First-principles data

Mg₃Ir₂Ag intermetallic (P4/mmm) by HSE -> calculated band gap 0.00 eV
cubic Laves phase Fe₂Hf by PBEsol+DMFT -> largest persistent d-electron local moment in the paramagnet 0.958 μB, maximum short-time (τ = 0) d-shell moment 2.030 μB
RaB₂SnO₆ (R3̄), neutral missing Ra atom, 40-atom simulation cell by r²SCAN -> total spin moment ms of the cell 2 μB, largest atomic spin magnetic moment 0.130 μB
PtSe (Fm-3m) by r²SCAN -> νH 0.377, speed of sound (longitudinal, polycrystalline) 3.959 km s⁻¹, S-wave velocity of the polycrystalline material 1.758 km s⁻¹, Debye temperature from elastic constants 225.0 K